| compound | space group | case | method | result |
|---|---|---|---|---|
| monoclinic Nb$_2$PSbS$_2$ | #8 | - | PBE | average bond length from Nb to its 5 closest atoms 2.527 Å |
| TiVSiGe | Pmmm | 2 + 2 superlattice | revTPSS | calculated E$_g$ 0.00 eV |
| orthorhombic Ni$_4$SbPAs$_2$ | #25 | periodic 1/1 multilayer | PBEsol | electronic density of states near the Fermi level (within about 0.4 eV) 0.558 states/eV per atom |
| GaSe (gallium(II) selenide) | - | two-dimensional (2D) nanosheet, double layer, interlayer rotation 180°, Se–Se eclipsed across the interface | r2SCAN | valence band maximum below the vacuum level 5.87 eV |